Computed values

crystal  system  method  result
(Ca, Ge) co-doped layered hexagonal GaN with 8.33% Ca and 8.33% Ge on the cation sites, layers held flat  stress-free, Ga40Ca4Ge4N48 SQS supercell, one configuration  r2SCAN+rVV10  volume per cation site 22.71 Å³; c/a ratio 1.370
rock salt Ga0.75Sc0.25N with In on 8.33% of the cation sites  stress-free, one quasi-random Ga32Sc12In4N48 cell  r2SCAN+rVV10  volume per cation site 20.29 Å³